Calculated properties

BaSrMgSn (No. 216) was studied in r2SCAN meta-GGA, where its N(E_F) with SOC equals 0.22 per eV per atom.
Within r2SCAN+rVV10, Na3SmBr6 (No. 148) is found to have an effective mass of conduction electrons within the a–b plane of 4.2 m₀ and an electron effective mass along the c axis of 5.5 m₀.
C6H4AgN5 (P-1) was studied in r2SCAN+rVV10, where its average net Bader charge per Ag atom equals 0.65 e, its average net Bader charge per C atom equals 0.35 e, its average net Bader charge per N atom equals -0.62 e and its average net Bader charge per H atom equals 0.09 e.
Within r2SCAN meta-GGA, LiNiUS3 (P21/m) is found to have an electronic density of states at the Fermi level N(E_F) of 0.27 per eV per atom.
AuAlO2 (R-3m) was studied in r2SCAN shifted to the HSE06 gap, where its n_o(589 nm) equals 3.25 and its refractive index n_c at 589 nm equals 2.38.
Within r2SCAN meta-GGA, Ca2Rh4GeAs3 (No. 115) is found to have an intraband plasma frequency of 3.70 eV, a root-mean-square Fermi velocity of 5.02 ×10⁵ m/s, a bulk resistivity × electron mean free path of 18.9 ×10⁻¹⁶ Ω m², a minimum plasma energy ħω_p of 2.09 eV, a largest principal plasma frequency of 4.29 eV and a best-axis ρλ of 14.0 ×10⁻¹⁶ Ω m².
Within HSE06 hybrid DFT, CaRhF6 (No. 12) is found to have a calculated direct band gap of 2.33 eV.
Within r2SCAN+U, CsCrUO6 (No. 14) is found to have a m_e*[010] of 20 m₀.
Within r2SCAN shifted to the HSE06 gap with spin–orbit coupling, Rb3Bi5Cu2S10 (No. 58) is found to have a n (E ∥ a, λ = 589 nm) of 3.57, a refractive index along the b axis at 589 nm of 3.95 and a refractive index n_c at 589 nm of 3.67.
Within r2SCAN+rVV10, KInPu2Cl8 (P2/m) is found to have an electron effective mass m* of 15.00 m₀.
CaIr2Al2 (P4/mbm) was studied in r2SCAN meta-GGA, where its intensity reflection coefficient at 450 nm equals 45 %, its intensity reflection coefficient at 550 nm equals 54 %, its intensity reflection coefficient at 633 nm equals 52 % and its intensity reflection coefficient at 650 nm equals 52 %.
Within r2SCAN+rVV10, NaInPaBr6 (P-31c) is found to have a formation energy relative to the convex hull of 22 meV/atom, a crystal binding energy relative to isolated atoms of 3.66 eV/atom, a theoretical density of 4.38 g/cm3 and a ΔH_f (incl. SOC) of -1.488 eV/atom.
BaAu2Zn5 (No. 71) was studied in r2SCAN meta-GGA, where its ratio of absorption cross-section to particle volume for a small sphere suspended in water at wavelengths of 400 to 700 nm equals 15 μm²/μm³ and its ratio of absorption cross-section to particle volume for a small sphere suspended in water at wavelengths of 700 to 1350 nm equals 3.7 μm²/μm³.
Ag2CuP4O12 (No. 15) was studied in r2SCAN meta-GGA, where its m_e*[010] equals 27 m₀.
Pd2AuZn6 (No. 189) was studied in r2SCAN meta-GGA, where its N(E_F) with SOC equals 0.29 per eV per atom.
V3SiN (No. 63) was studied in r2SCAN meta-GGA, where its energy width ΔE of the hyperbolic window equals 0.00 eV and its absorptive part ε_2 of the interband dielectric function averaged from 800 to 2500 nm equals 50.
Within r2SCAN+rVV10, C34H32N2O4 (No. 2) is found to have a formation energy relative to the convex hull of 135 meV/atom, a crystal binding energy relative to isolated atoms of 5.14 eV/atom and a theoretical density of 1.39 g/cm3.
La3ScMg (No. 12) was studied in r2SCAN meta-GGA, where its electronic density of states at the Fermi level N(E_F) equals 1.00 per eV per atom.
Zr3NiPt2ZnAl2 (No. 38) was studied in r2SCAN meta-GGA, where its stiffness coefficient c11 equals 170 GPa, its stiffness coefficient c12 equals 150 GPa, its stiffness coefficient c13 equals 150 GPa, its stiffness coefficient c22 equals 231 GPa, its stiffness coefficient c23 equals 97.2 GPa and its stiffness coefficient c33 equals 232 GPa.
ScMgB4 (No. 71) was studied in r2SCAN meta-GGA, where its E_f equals -0.54 eV/atom.
Cs2ReCl6 (Fm-3m) was studied in r2SCAN+rVV10 shifted to the HSE06 gap, where its refractive index in the long-wavelength limit equals 1.84, its high-frequency relative permittivity equals 3.38, its refractive index at 589 nm equals 1.88, its Abbe number (ν_d) equals 22, its photon energy hν at the 1 per micron onset of direct absorption equals 3.25 eV and its calculated optical absorption onset relative to E_g equals 0.29 eV.
Within r2SCAN meta-GGA, monoclinic NiP2 (No. 15) is found to have a stiffness coefficient c44 of 133 GPa, a stiffness coefficient c55 of 107 GPa, a stiffness coefficient c66 of 50.1 GPa, a stiffness coefficient c15 of -36.3 GPa, a stiffness coefficient c25 of -1.8 GPa and a stiffness coefficient c35 of -86.1 GPa.
Zr3Ni2PdZn3 (No. 189) was studied in r2SCAN meta-GGA, where its per-atom electron population of the occupied Zr(4d) states equals 3.3, its mean energy of the filled zirconium 4d states measured from the Fermi level equals -2.19 eV, its per-atom electron population of the occupied Ni(3d) states equals 8.8, its mean energy of the filled nickel 3d states measured from the Fermi level equals -2.31 eV, its per-atom electron population of the occupied Pd(4d) states equals 9.4 and its mean energy of the filled palladium 4d states measured from the Fermi level equals -3.61 eV.
Within r2SCAN+rVV10, Cs3Ce2PuSe6 (No. 12) is found to have a NN Pu–Se separation of 2.95 Å, a NN Ce–Se separation of 2.99 Å and a NN Cs–Se separation of 3.59 Å.